1. the gas-phase protolysis SiHCl3 + PH3 → PH2SiCl3 + H2: PW6B95-D3(BJ)//ωB97X-D3(BJ) (remark: the same calculation in ωB97M-V missed its lab check on activation energies) enthalpy barrier at 298 K with respect to the free reactants on the singlet potential energy surface 222.6 kJ mol⁻¹
2. gas-phase oxidative-addition pathway from IrH(PF3)3 + SiH2Cl2 to IrH(SiH2Cl)Cl(PF3)3: r2SCAN-D4//ωB97X-D3(BJ) (remark: the same calculation in ωB97M-V missed its lab check on activation energies) enthalpy barrier at 298 K with respect to the free reactants on the singlet potential energy surface 11.0 kJ mol⁻¹
3. gas-phase abstraction W((CH3)3CN)2(N(CH3)2)2 + H → W(CH3C(CH2)(CH3)N)((CH3)3CN)(N(CH3)2)2 + H2: PW6B95-D3(BJ)//ωB97X-D3(BJ) (remark: the same calculation in ωB97M-V missed its lab check on activation energies) 298 K activation enthalpy for the doublet channel measured from the separated-reactant asymptote 30.5 kJ mol⁻¹
4. gas-phase oxidative addition NbHCp2 + NH3 → NbH2(NH2)Cp2: PW6B95-D3(BJ)//ωB97X-D3(BJ) (remark: the same calculation in ωB97M-V missed its lab check on activation energies) H(TS) − H(separated reactants) at 298 K on the triplet (S = 1) surface 188.1 kJ mol⁻¹
5. reaction of BBr2Cl with HCl to form BBrCl2 and HBr in the gas phase: CCSD(T)//ωB97X-D3(BJ) (remark: the same calculation in ωB97M-V missed its lab check on activation energies; its basis overbinds saddles with such heavy atoms, so the barrier is probably too low) enthalpy barrier at 298 K with respect to the free reactants on the singlet potential energy surface 88.7 kJ mol⁻¹
6. reaction of TaH2Br3 with H2 to form TaH3Br2 and HBr in the gas phase: PW6B95-D3(BJ)//ωB97X-D3(BJ) (remark: the same calculation in ωB97M-V missed its lab check on activation energies; the saddle lies below the separated products) enthalpy barrier at 298 K with respect to the free reactants on the singlet potential energy surface 138.8 kJ mol⁻¹
7. gas-phase oxygen transfer Cu(hfac) + N2O → CuO(hfac) + N2, hfac: hexafluoroacetylacetonate: r2SCAN-D4//ωB97X-D3(BJ) (remark: the same calculation in ωB97M-V missed its lab check on activation energies; spin-contaminated; part of the path wasn't followed, so the barrier may be higher; a far lower saddle may exist) enthalpy barrier at 298 K with respect to the free reactants on the singlet potential energy surface 32.2 kJ mol⁻¹
8. homogeneous gas reaction MoOCl4 + HBr → Mo(OH)BrCl4 (addition route): PW6B95-D3(BJ)//ωB97X-D3(BJ) (remark: not checked against measurements) enthalpy barrier at 298 K with respect to the free reactants on the singlet potential energy surface 95.7 kJ mol⁻¹
9. metathesis reaction Al(CH3)2Cl + GeH4 → AlH(CH3)Cl + GeH3CH3 in the gas phase: ωB97M-V//ωB97X-D3(BJ) (remark: not checked against measurements) enthalpy barrier at 298 K with respect to the free reactants on the singlet potential energy surface 120.9 kJ mol⁻¹
10. gas-phase abstraction Ti(N(CH3)2)2Cl2 + SiH3 → Ti(N(CH3)2)2Cl + SiH3Cl: PW6B95-D3(BJ)//ωB97X-D3(BJ) (remark: the same calculation in ωB97M-V missed its lab check on activation energies) 298 K activation enthalpy for the doublet channel measured from the separated-reactant asymptote -8.9 kJ mol⁻¹
11. gas-phase silyl group transfer between SnCl2 and SiH2Cl2 producing Sn(SiHCl2)Cl and HCl: ωB97M-V//ωB97X-D3(BJ) (remark: not checked against measurements) enthalpy barrier at 298 K with respect to the free reactants on the singlet potential energy surface 142.7 kJ mol⁻¹
12. metathesis reaction HfI4 + SiCl4 → HfClI3 + SiCl3I in the gas phase: ωB97M-V//ωB97X-D3(BJ) (remark: not checked against measurements) enthalpy barrier at 298 K with respect to the free reactants on the singlet potential energy surface 104.6 kJ mol⁻¹
13. gas-phase reaction Hf(MeCp)2(CH3)2 + Si(O)(OSiH3)2 → Hf(OSi(OSiH3)2(cyclo[C(CH3)CHCHCHCH]))(MeCp)(CH3)2, second reactant: a molecular model of a silanone, which is an Si=O; surface modeled: silica: PW6B95-D3(BJ)//ωB97X-D3(BJ) (remark: not checked against measurements; a lower saddle may exist) enthalpy barrier at 298 K with respect to the free reactants on the singlet potential energy surface -2.1 kJ mol⁻¹
14. reaction of MoBr4 with H2O2 to form Mo(OOH)Br3 and HBr in the gas phase: ωB97M-V//ωB97X-D3(BJ) (remark: this method missed its lab check on activation energies) H(TS) − H(separated reactants) at 298 K on the triplet (S = 1) surface 8.7 kJ mol⁻¹
15. gas-phase reaction between Nb(CH3O)5 and atomic O yielding Nb(CH3O)4(HCHO) and OH by abstraction: r2SCAN-D4//ωB97X-D3(BJ) (remark: the same calculation in ωB97M-V missed its lab check on activation energies; the saddle lies below the separated products) H(TS) − H(separated reactants) at 298 K on the triplet (S = 1) surface -83.4 kJ mol⁻¹
16. the gas-phase addition OsO4 + HF → OsO3(OH)F: PBE0-D3(BJ)//ωB97X-D3(BJ) (remark: not checked against measurements) enthalpy barrier at 298 K with respect to the free reactants on the singlet potential energy surface 82.1 kJ mol⁻¹
17. the gas-phase protolysis Ti(CH3O)I3 + CH3OH → Ti(CH3O)2I2 + HI: PBE0-D3(BJ)//ωB97X-D3(BJ) (remark: the same calculation in ωB97M-V missed its lab check on activation energies) enthalpy barrier at 298 K with respect to the free reactants on the singlet potential energy surface 4.5 kJ mol⁻¹
18. reaction of WBr5 with HI to form WBr4I and HBr in the gas phase: r2SCAN-D4//ωB97X-D3(BJ) (remark: the same calculation in ωB97M-V missed its lab check on activation energies; strong spin-orbit coupling is left out) 298 K activation enthalpy for the doublet channel measured from the separated-reactant asymptote 5.3 kJ mol⁻¹
19. gas-phase oxidative addition Ir(EtCp)(CO) + SiH4 → IrH(EtCp)(SiH3)(CO): PW6B95-D3(BJ)//ωB97X-D3(BJ) (remark: the same calculation in ωB97M-V missed its lab check on activation energies; strong spin-orbit coupling is left out) H(TS) − H(separated reactants) at 298 K on the triplet (S = 1) surface 3.3 kJ mol⁻¹
20. metathesis reaction WH(O)F3 + SiH4 → WH2(O)F2 + SiH3F in the gas phase: r2SCAN-D4//ωB97X-D3(BJ) (ωB97X-V for some structures) (remark: not checked against measurements; part of the path wasn't followed, so the barrier may be higher) enthalpy barrier at 298 K with respect to the free reactants on the singlet potential energy surface 70.6 kJ mol⁻¹
21. gas-phase protolysis Co(EtCp)2 + CH3OH → Co(CH3O)(EtCp) + EtCpH, EtCpH: 1-ethylcyclopentadiene: PW6B95-D3(BJ)//ωB97X-D3(BJ) (remark: the same calculation in ωB97M-V missed its lab check on activation energies; the saddle lies below the separated products) enthalpy of activation at 298 K relative to the separated reactants on the quartet path 76.7 kJ mol⁻¹
22. gas-phase reaction between W(CH3)6 and atomic O yielding W(CH2)(CH3)5 and OH by abstraction: r2SCAN-D4//ωB97X-D3(BJ) (ωB97X-V for some structures) (remark: the same calculation in ωB97M-V missed its lab check on activation energies) H(TS) − H(separated reactants) at 298 K on the triplet (S = 1) surface -43.1 kJ mol⁻¹
23. reaction of WH(O)2Cl with H2 to form WH2(O)2 and HCl in the gas phase: PW6B95-D3(BJ)//ωB97X-D3(BJ) (remark: the same calculation in ωB97M-V missed its lab check on activation energies; the saddle lies below the separated products) enthalpy barrier at 298 K with respect to the free reactants on the singlet potential energy surface 134.4 kJ mol⁻¹
24. gas-phase abstraction Ru(acac)3 + CH3 → Ru(CH3C(O)CHC(CH2)O)(acac)2 + CH4, acac: acetylacetonate: PW6B95-D3(BJ)//ωB97X-D3(BJ) (remark: the same calculation in ωB97M-V missed its lab check on activation energies) H(TS) − H(separated reactants) at 298 K on the triplet (S = 1) surface 24.1 kJ mol⁻¹
25. gas-phase oxidative-addition pathway from Rh(CH2CHCH2)(CO) + SiH2Cl2 to Rh(CH2CHCH2)(SiH2Cl)Cl(CO): PW6B95-D3(BJ)//ωB97X-D3(BJ) (remark: the same calculation in ωB97M-V missed its lab check on activation energies; part of the path wasn't followed, so the barrier may be higher; a lower saddle may exist) enthalpy barrier at 298 K with respect to the free reactants on the singlet potential energy surface -58.1 kJ mol⁻¹
26. gas-phase addition Mo((CH3)3CN)2Cl2 + HCl → Mo((CH3)3CNH)((CH3)3CN)Cl3: PBE0-D3(BJ)//ωB97X-D3(BJ) (remark: not checked against measurements) enthalpy barrier at 298 K with respect to the free reactants on the singlet potential energy surface -0.8 kJ mol⁻¹
27. metathesis reaction TaI5 + SiH(CH3)3 → TaHI4 + SiI(CH3)3 in the gas phase: ωB97M-V//ωB97X-D3(BJ) (remark: not checked against measurements) enthalpy barrier at 298 K with respect to the free reactants on the singlet potential energy surface 34.2 kJ mol⁻¹
28. the gas-phase protolysis Nb(CH3)3Cl2 + HCOOH → Nb(HCOO)(CH3)3Cl + HCl: ωB97M-V//ωB97X-D3(BJ) (remark: this method missed its lab check on activation energies; the saddle lies below the separated products) enthalpy barrier at 298 K with respect to the free reactants on the singlet potential energy surface 1.4 kJ mol⁻¹
29. gas-phase protolysis Ru(CH2CHCH2)2(cod) + N2H4 → Ru(CH2CHCH2)(NH2NH)(cod) + CH3CHCH2, cod: 1,5-cyclooctadiene: PW6B95-D3(BJ)//ωB97X-D3(BJ) (remark: the same calculation in ωB97M-V missed its lab check on activation energies; a far lower saddle may exist) enthalpy barrier at 298 K with respect to the free reactants on the singlet potential energy surface 92.7 kJ mol⁻¹
30. gas-phase protolysis Ni(Me-amd)2 + N2H4 → Ni(Me-amd)(NH2NH) + HMe-amd, HMe-amd: N,N'-dimethylacetamidine, Me-amd: N,N'-dimethylacetamidinate: ωB97M-V//ωB97X-D3(BJ) (remark: this method missed its lab check on activation energies; the saddle lies below the separated products) enthalpy barrier at 298 K with respect to the free reactants on the singlet potential energy surface -31.0 kJ mol⁻¹
31. gas-phase ethyl-for-hydrogen exchange CpRu(CO)2(C2H5) + GeH4 → CpRu(CO)2H + GeH3CH2CH3: ωB97M-V//ωB97X-D3(BJ) (remark: not checked against measurements; part of the path wasn't followed, so the barrier may be higher) enthalpy barrier at 298 K with respect to the free reactants on the singlet potential energy surface 193.6 kJ mol⁻¹
32. reaction of SiH2I2 with PH3 to form PH2SiH2I and HI in the gas phase: ωB97M-V//ωB97X-D3(BJ) (remark: this method missed its lab check on activation energies) enthalpy barrier at 298 K with respect to the free reactants on the singlet potential energy surface 115.9 kJ mol⁻¹